DFT results

ωB97M-V//ωB97X-D3(BJ) gives the gas-phase DEA reaction RuOCl + e⁻ → RuO⁻ + Cl (remark: not checked against measurements; a ground state's spin is unsure) a thermochemical threshold energy at 0 K of 2.34 eV.
ωB97M-V//ωB97X-D3(BJ) predicts that the gas-phase dissociative electron attachment e⁻ + Rh(allyl)(CO)3 → Rh(CO)3⁻ + allyl (remark: not checked against measurements) has a thermochemical threshold energy at 0 K of 0.15 eV.
CCSD(T)//ωB97X-D3(BJ) predicts that the gas-phase dissociative ionization e⁻ + MoCl(NMe2) → MoCl + NMe2⁺ + 2 e⁻ (remark: not checked against measurements; a ground state's spin is unsure; the ion is taken intact, though it has a lower isomer) has a thermochemical threshold energy at 0 K of 12.10 eV.
CCSD(T)//ωB97X-D3(BJ) predicts that the gas-phase dissociative ionization e⁻ + InH2(NEt2) → InH2 + NEt2⁺ (rearranged) + 2 e⁻ (remark: not checked against measurements) has a thermochemical threshold energy at 0 K of 7.91 eV.
ωB97M-V//ωB97X-D3(BJ) gives the gas-phase dissociative ionization e⁻ + ScS → Sc⁺ + S + 2 e⁻ (remark: not checked against measurements) a thermochemical threshold energy at 0 K of 11.04 eV.
B2GP-PLYP-D3(BJ)//ωB97X-D3(BJ) predicts that the gas-phase dissociative ionization e⁻ + Ga(acac)3 → Ga(acac)2⁺ + acac + 2 e⁻ (acac: acetylacetonato) (remark: not checked against measurements) has a thermochemical threshold energy at 0 K of 8.88 eV.
r2SCAN-D4//ωB97X-D3(BJ) gives the dissociation of an isolated IrO2Br molecule into IrOBr and O⁻ upon capture of a free electron (remark: not checked against measurements) a thermochemical threshold energy at 0 K of 3.85 eV.
B2GP-PLYP-D3(BJ)//ωB97X-D3(BJ) predicts that the gas-phase electron-impact dissociative ionization ReOCl + e⁻ → Cl⁺ + ReO + 2e⁻ (remark: not checked against measurements; a ground state's spin is unsure; lacks the spin-orbit correction) has a thermochemical threshold energy at 0 K of 17.57 eV.
r2SCAN-D4//ωB97X-D3(BJ) predicts that the gas-phase dissociative ionization e⁻ + 2-C5F8 → CF3CF2CCCF2⁺ + F + 2 e⁻ (parent molecule: octafluoro-2-pentyne) has a thermochemical threshold energy at 0 K of 13.27 eV.
r2SCAN-D4//ωB97X-D3(BJ) gives the gas-phase ion-pair formation e⁻ + GaMeF2 → GaMeF⁺ + F⁻ + e⁻ (remark: not checked against measurements) a thermochemical threshold energy at 0 K of 9.52 eV.
B2GP-PLYP-D3(BJ)//ωB97X-D3(BJ) gives the gas-phase dissociative electron attachment e⁻ + IrH(PF3)2 → Ir(PF3)2 + H⁻ (remark: not checked against measurements) a thermochemical threshold energy at 0 K of 2.62 eV.
r2SCAN-D4//ωB97X-D3(BJ) predicts that the gas-phase dissociative electron attachment e⁻ + WF5(OtBu) → WF5⁻ + OtBu (remark: not checked against measurements) has a thermochemical threshold energy at 0 K of 2.16 eV.
ωB97M-V//ωB97X-D3(BJ) gives the gas-phase dissociative electron attachment e⁻ + WSF → WF⁻ + S (remark: not checked against measurements) a thermochemical threshold energy at 0 K of 4.23 eV.
PBE0-D3(BJ)//ωB97X-D3(BJ) predicts that the gas-phase dissociative electron attachment e⁻ + InClI → InI + Cl⁻ (remark: not checked against measurements) has a thermochemical threshold energy at 0 K of -1.43 eV.
CCSD(T)//ωB97X-D3(BJ) predicts that the gas-phase dissociative ionization e⁻ + Ta(OEt) → Ta⁺ + OEt + 2 e⁻ (remark: not checked against measurements; spin-contaminated; an atom's spin-orbit lowering may be too small; a structure keeps a stray imaginary mode) has a thermochemical threshold energy at 0 K of 12.09 eV.
CCSD(T)//ωB97X-D3(BJ) predicts that the gas-phase dissociative ionization e⁻ + CH2SiMe3 → CH3Si(CH2)CH3⁺ + CH3 + 2 e⁻ (parent molecule: trimethylsilylmethyl radical) (remark: not checked against measurements) has a thermochemical threshold energy at 0 K of 10.08 eV.
ωB97M-V//ωB97X-D3(BJ) gives the gas-phase DEA channel SnF4(NH3) + e⁻ → SnF3(NH3)⁻ (as loosely bound fragments) + F (remark: not checked against measurements) a thermochemical threshold energy at 0 K of 1.20 eV.
CCSD(T)//ωB97X-D3(BJ) gives the OH⁺ + AlH + 2e⁻ fragmentation channel of gas-phase AlH(OH) under electron impact (remark: not checked against measurements) a thermochemical threshold energy at 0 K of 16.94 eV.
CCSD(T)//ωB97X-D3(BJ) predicts that the gas-phase dissociative electron attachment e⁻ + Hacnac → CH3NHC(CH)CH3⁻ + CH3CO (parent molecule: 4-methylamino-3-penten-2-one) (remark: not checked against measurements) has a thermochemical threshold energy at 0 K of 3.70 eV.
ωB97M-V//ωB97X-D3(BJ) gives the dissociation of an isolated TaF3Cl molecule into TaF3 and Cl⁻ upon capture of a free electron (remark: not checked against measurements) a thermochemical threshold energy at 0 K of 0.49 eV.
CCSD(T)//ωB97X-D3(BJ) predicts that the gas-phase dissociative electron attachment e⁻ + SiF(NH2)2 → SiF(NH2) + NH2⁻ (remark: not checked against measurements) has a thermochemical threshold energy at 0 K of 1.74 eV.
ωB97M-V//ωB97X-D3(BJ) gives the gas-phase dissociative electron attachment e⁻ + MoCl4(NCMe)2 → MoCl3(NCMe)2⁻ (as loosely held pieces) + Cl (NCMe: acetonitrile) (remark: not checked against measurements) a thermochemical threshold energy at 0 K of 0.99 eV.
ωB97M-V//ωB97X-D3(BJ) predicts that the gas-phase dissociative ionization e⁻ + BMe(OiPr) → BMe⁺ + OiPr + 2 e⁻ (remark: not checked against measurements) has a thermochemical threshold energy at 0 K of 13.42 eV.
ωB97M-V//ωB97X-D3(BJ) predicts that the gas-phase dissociative electron attachment e⁻ + AsH2(NEtMe) → AsH(NEtMe) + H⁻ (remark: not checked against measurements) has a thermochemical threshold energy at 0 K of 2.05 eV.
r2SCAN-D4//ωB97X-D3(BJ) gives the gas-phase ion-pair formation e⁻ + GaPhCl2 → GaCl2⁻ + Ph⁺ + e⁻ (remark: not checked against measurements) a thermochemical threshold energy at 0 K of 8.70 eV.
B2GP-PLYP-D3(BJ)//ωB97X-D3(BJ) predicts that the gas-phase dissociative ionization e⁻ + GeMe3(OAc) → GeMe3 + OAc⁺ (rearranged) + 2 e⁻ (remark: not checked against measurements) has a thermochemical threshold energy at 0 K of 12.09 eV.
ωB97M-V//ωB97X-D3(BJ) predicts that the gas-phase dissociative ionization e⁻ + BH3(NMe3) → BH3⁺ + NMe3 + 2 e⁻ (remark: not checked against measurements) has a thermochemical threshold energy at 0 K of 13.39 eV.
PBE0-D3(BJ)//ωB97X-D3(BJ) gives the Cl⁻ + MoOCl2⁺ ion-pair channel of gas-phase MoOCl3 under electron impact (remark: not checked against measurements) a thermochemical threshold energy at 0 K of 9.03 eV.
B2GP-PLYP-D3(BJ)//ωB97X-D3(BJ) gives the gas-phase dissociative electron attachment e⁻ + AlMe2(NMe2) → AlMe(NMe2) + CH3⁻ (remark: not checked against measurements) a thermochemical threshold energy at 0 K of 3.54 eV.
ωB97M-V//ωB97X-D3(BJ) gives the gas-phase dissociative electron attachment e⁻ + TaEtCl3 → TaEtCl2 + Cl⁻ (remark: not checked against measurements; a ground state's spin is unsure) a thermochemical threshold energy at 0 K of 1.11 eV.
B2GP-PLYP-D3(BJ)//ωB97X-D3(BJ) gives the gas-phase ion-pair process e + Si2Br6 → SiBr3⁺ + SiBr3⁻ + e (parent molecule: hexabromodisilane) (remark: not checked against measurements) a thermochemical threshold energy at 0 K of 7.68 eV.
B2GP-PLYP-D3(BJ)//ωB97X-D3(BJ) gives the gas-phase ion-pair formation e⁻ + InMe(hfac) → In(hfac)⁻ + CH3⁺ + e⁻ (hfac: hexafluoroacetylacetonato) (remark: not checked against measurements) a thermochemical threshold energy at 0 K of 8.85 eV.